DFT-r2SCAN predicts that diffusion of Ni along the Σ11 (113)[11̄0] symmetric tilt GB in fcc Rh (remark: this method missed its lab check) has an energy of substitutional Ni above the most favourable Ni configuration there of 0.00 eV, an energy of the Ni_Rh–v_Rh pair above the most favourable Ni configuration there of 1.54 eV and a Ni interstitial(cy) energy relative to the Ni ground-state configuration there of 2.33 eV. rev-vdW-DF2//r²SCAN+rVV10 gives CF on the hydroxylated (001) facet of anatase-phase TiO₂ carrying 4.7 terminal OH groups per nm² (associative (non-dissociative) adsorption at 0.78 nm⁻²) (remark: not checked against measurements; a self-trapped state could be lower; the gap nearly closes, so it's sensitive to the cell and method; the real surface's reconstruction is left out; at best metastable, as a reacted form is lower in r2SCAN+rVV10; a bond of the surface opens) an adsorption energy, defined as E(adsorbate/surface) − E(surface) − E(free adsorbate) of -3.26 eV. DFT-r2SCAN gives Au on a lattice site paired with S on a lattice site in silicon-I (net magnetization 1 μB (q = 0), 0 μB (q = -1)) (remark: such barriers missed their lab check, and real ones can be far lower) a classical thermal barrier for electron capture from the 1D configuration-coordinate model, starting charge state 0 of 0.03 eV. HISS gives interstitial silicon near the interface of SiO₂ on Si₃N₄ (6.6 Å into amorphous Si₃N₄ from interface 2, bonded to 4 N at charge +4 and to 1 H + 2 N + 1 Si at charge -2) (remark: one site in one model; a metastable level in HSE06; its rebonding leaves an atom further out short of a bond; the defect moves or rebonds away from this site; not converged with the cell's size; the same calculation in HSE06 missed its lab check) a (+2/+1) charge transition level above the VBM of amorphous Si₃N₄ of 2.63 eV and a (+1/0) charge transition level above the VBM of amorphous Si₃N₄ of 2.33 eV. r²SCAN+rVV10 gives hexagonal molybdenum disulphide [P6₃/mmc] (2H, uniaxial tensile stress along [0001]) a gap between the layers (at 15% tensile strain) of 4.025 Å. r²SCAN+rVV10 predicts that a shorted capacitor of polar (Pca21) ZrO2 (111) between Ru(0001) electrodes (6 cation planes thick, hcp Ru strained to fit the film, abrupt single-domain model, polarization counted from cubic fluorite, polarized from bottom to top, with one O vacancy just above cation plane 4 from the bottom (by its place in the cubic fluorite), on a site that is fourfold in the bulk, one per 46 Å², neutral cell) (remark: not checked against measurements) has a post-relaxation distance from the vacant lattice site to the closest Zr of 2.16 Å and a post-relaxation distance from the vacant lattice site to the closest O of 2.43 Å. DFT-PBEsol predicts that the band of the bend of OH bonded to three Mg (the highest in wavenumber of 4 such; one mode per cell) at the reacting site after the step O-H* + Hf(NMe2)4 → O-Hf(NMe2)3* + HNMe2 on MgO(111) hydroxylated to 13.1 bridging OH per nm² (cell area 0.9 nm²) (remark: not checked against measurements; the product may have lower forms; rough, from few k-points) has an IIR per cell (in-plane, x + y) of 9.8 km/mol. DFT-r2SCAN predicts that an O atom (bonded to 3 Ga; 3.24 Å from the defect) at an O vacancy holding two H (charge +2; as one H on metal and a hydroxyl; the missing O was bonded to 3 Ga; nearest metals Ga at 1.8 Å, Ga at 1.8 Å, Ga at 2.3 Å, Ga at 2.9 Å and Ga at 3.3 Å) in Ga₂O₃ with an amorphous structure (remark: not checked against measurements; a learned potential made the glass; without the cell's charged background, about 0.2 eV higher per unit of positive charge; with the core hole its sign may differ) has an initial-state O 1s core-level shift (CLS) from the mean O binding energy in the defect-free film of 0.34 eV and a change in the atom's initial-state O 1s binding energy on introducing the defect of -0.12 eV. RPBE//rev-vdW-DF2 predicts that the reaction HfCp2(NH)Cl* → HfCp2(NH)* + Cl* on Hf/N-terminated HfN(100) has an activation energy from the adsorbed reactant of 0.11 eV. LAK on r²SCAN geometries predicts that a Zn atom (bonded to 4 O at 1.92 to 2.04 Å) in amorphous InZnO_x (In/Zn = 1/2) (defect-free quenched configuration #5) (remark: such values missed their lab check; a learned potential made the glass) has a zinc-67 quadrupolar coupling C_Q of 19.8 MHz. r²SCAN on HSE06 geometries gives Ag on Sn's site in rutile SnO2 [P42/mnm] (charge 0, spin 1/2, about C2h symmetry, nucleus: Ag with 6 O at 2.02 to 2.17 Å, part of the defect and with the most spin) a Voronoi spin population of the atom of 0.344 electrons. r²SCAN on r²SCAN+rVV10 geometries predicts that a free-standing (111) film of 5 cation layers cut from non-polar orthorhombic (Pbcn) HfO2 (indexed on a 4.9 × 5.7 × 5.2 Å cell, at -1.5% biaxial strain, bare) (remark: not checked against measurements; it may have no barrier to the lower form; only metastable) has a γ_surf (mean of both faces, relative to the equally strained crystal) of 1.61 J/m², a ΔE vs. unstrained bulk m-phase (P21/c) of 584.5 meV per cation and a magnitude of the vacuum potential step across the slab of 0.15 eV. ωB97M-V/SMD//B3LYP-D4 with 12 explicit outer waters predicts that the displacement of one H₂O from aqueous [Ce(H₂O)₈]³⁺ by C₂O₄²⁻ to form [Ce(C₂O₄)(H₂O)₇]⁺ (ligand, in any protonation state: oxalate) (remark: this method missed its lab check; the method's mean absolute error on like measurements is 2.5 log units) has a log10 of the complex formation constant at 25 °C of 7.9 and a standard Gibbs free energy of reaction at 25 °C of -45.2 kJ/mol. harmonic transition-state theory on optB88-vdW//rev-vdW-DF2 gives H transfer to the surface (SiHCl₃* → SiCl₃* + H*) on the Si-terminated (112) slab of tetragonal WSi₂ with a preadsorbed O layer of 12.9 atoms nm⁻² (surface cell area 1.24 nm²) (remark: the same calculation in rev-vdW-DF2 missed its lab check on clean surfaces' barriers; the surface itself rearranges; may include a further rebuilding of the surface) a 200 °C forward rate constant, log10(k/s⁻¹) of 0.0, a 300 °C forward rate constant, log10(k/s⁻¹) of 2.2, a 400 °C forward rate constant, log10(k/s⁻¹) of 3.8, a lg(k_rev/s⁻¹) at 300 °C, site-normalised, unit coverages of -0.2 and a base-10 logarithm of the reaction probability per incident gas molecule at 300 °C, if not blocked by the layer of -8.6. PBEsol ΔSCF on r²SCAN+rVV10 geometries gives a C atom (in C5H7O2, which has no bond to the surface; bonded to 3 H and C; one of 2 alike) of reacted acetylacetone (enol) (split into C5H7O2 (with no bond to the surface) and H (on N)) on AlN(10-10), with one NH2 on each top Al and one H on each top N (coverage 1.08 per nm²) (remark: not checked against measurements; other products may be lower) a C 1s binding energy shift referenced to gas-phase 2,4-pentanedione (C bonded to 3 H and C), mean over 2 such atoms of -1.82 eV. DFT-r2SCAN gives C replacing O paired with a H interstitial defect in ordered Hf₀.₅Zr₀.₅O₂ [Pc] (2Hf+1Zr-coordinated O site (mean 2.11 Å), net spin polarization 1 μB in the 0 charge state and 0 μB in the -1 charge state, -1 state taken in its metastable configuration) (remark: one charge is never the lowest (negative U); such barriers missed their lab check, and real ones can be far lower) a classical thermal barrier for electron capture from the 1D configuration-coordinate model, starting charge state 0 of 0.55 eV and a Marcus activation energy for electron capture by the defect in charge state 0 of 0.43 eV.